Computed values

NbWTe3Se, sheet; MACE-MPA-0 (machine-learned potential); formation energy -0.38 eV/atom